Calculated properties

r2SCAN meta-GGA run on Ti5B6 in Cmmm, (010) surface finished: surface energy = 2.18 J m-2
r²SCAN+rVV10 run on monoclinic ZrO2(110) on a hexagonal PrBr3(11-20) substrate finished: W_sep = 0.277 J m-2, minimum interfacial distance = 3.01 Å, interfacial dipole shift = 0.243 eV
r²SCAN+rVV10 run on InSe(0001) [P63/mmc] on a monoclinic V2O5(001) substrate finished: W_sep = 0.234 J m-2, minimum interfacial distance = 2.99 Å, interfacial dipole shift = -1.71 eV
r²SCAN+rVV10 with HSE06 band edges run on film of tetragonal Sr2ZnN2(110) on orthorhombic Na3AgO2(011), coincidence cell 2 finished: VBO (Sr2ZnN2 − Na3AgO2) = 0.591 eV, CBO (Sr2ZnN2 − Na3AgO2) = -0.0830 eV